Calculated properties

| formula | symmetry | case | method | remark | result |
|---|---|---|---|---|---|
| ordered Sr0.5Ca1.5Ge | Pmc2_1 | - | TM | - | theoretical band gap E_g 0.4 eV |
| Sr2FeO3Br | P4/nmm | sheet, 2 layers | r2SCAN+D3(BJ) | - | D(E) averaged from about 0.2 eV below to about 0.2 eV above E_F 0.072 states/eV per atom; DOS spin polarization near E_F -14.98 %; highest spin moment of any atom 3.995 μ_B |
| CuNiZn2Si | P2/m | - | r2SCAN+rVV10 | doubtful | D(E) averaged from about 0.4 eV below to about 0.4 eV above E_F 0.242 states/eV per atom |
| Mg-Au-Ag compound Mg2Au3Ag3 | Immm | - | DFT-r2SCAN | - | enthalpy of formation -0.3 eV/atom |